First-principles data

r2SCAN run on VNbHf2N4 (space group P-1, No. 2), P-1 atomic arrangement with 80% mixed pairs finished: electronic density of states near the Fermi level (within about 0.4 eV) = 0.218 states/eV per atom, energy relative to the Cm ordering = -5.018 meV per atom
r2SCAN run on In2Pt12ZrHf (space group I4/mmm, No. 139), ε_biax = +4.5% in the (110) plane finished: electronic density of states near the Fermi level (within about 0.4 eV) = 0.447 states/eV per atom, total energy per atom referenced to zero strain = 44.38 meV per atom, mean biaxial stress (tension positive) = 9.125 GPa